Computed values

Q: What does DFT (r2SCAN) give for ZrHf5N5 (C2/m)?
A: The C44 is 128 GPa, the C55 is 149 GPa, the C66 is 126 GPa, the C15 is -3.4 GPa, the C25 is 2.3 GPa and the C35 is 6.7 GPa.

Q: What does GW (G0W0@r2SCAN) give for V2CaO6 (C2/c)?
A: The computed E_g^dir is 5.63 eV, the quasiparticle weight at the valence band maximum is 0.73 and the Z_CBM is 0.74.

Task: estimate the r2SCAN+rVV10 result for InY4Te2Se (P2/m).
Answer: mean Y Bader volume 17.2 Å³, mean In Bader volume 39.9 Å³, mean Te Bader volume 40.7 Å³ and mean Se Bader volume 33.8 Å³

Task: estimate the r2SCAN+U+rVV10 result for ordered TiI0.5Br1.5 (Pmn21).
Answer: valence-band density-of-states effective mass 11 m_e, effective DOS N_v (T = 300 K) 8.7e+20 cm^-3 and valence-band separation E_v1 − E_v2 within the VBM spin channel 0.02 eV

Task: estimate the DFT (r2SCAN) result for GdLu(PO4)2 (I-4m2).
Answer: saturation magnetisation μ_0M_s 0.57 T

Task: estimate the DFT (r2SCAN) result for Li2TiN2 (P-3m1).
Answer: E_form -1.23 eV/atom

Q: What does DFT (r2SCAN) give for Ni9Fe2Cr (P4/mmm)?
A: The ε_2^inter(3 eV) is 16 and the ε_2^inter(5 eV) is 5.1.

Q: What does DFT (r2SCAN) give for Y3Ge2S (Immm)?
A: The bare conduction-electron plasma energy E_p is 3.52 eV, the smallest principal value of unscreened ħω_p is 2.77 eV, the lowest-energy plasmon is 15.89 eV, the α_s (opaque sample) is 55 %, the fraction of daylight transmitted by a 10-nm-thick film is 48 % and the width of the hyperbolic region is 0.00 eV.